First-principles data

Calculations on the etch step (*O)2SiF2 + H(g) → (*O)SiHF2 + *O• (H• breaking the Si-O back bond, from the Si side) on α-quartz SiO2(0001) with 9.7 F per nm² (1.44 nm² cell) with r²SCAN+rVV10 yield a product Si-H bond length (new bond) of 1.46 Å.